AlInO<sub>3</sub> (space group R32) by PBEsol → static dielectric constant 13.1
Al<sub>4</sub>CuNi (space group P4/mmm) by SevenNet-l3i5 (machine-learned potential) → lowest optical phonon at the zone centre (negative if imaginary) 62.73 cm⁻¹
KTeTl (space group Pnma) by PET-MAD-S 1.6 (machine-learned potential) → formation energy -0.85 eV per atom
In4Al2As5Sb (space group Cm) by optB88-vdW (remark: doubtful: it includes the strain energy of another functional's geometry) → formation energy -0.28 eV per atom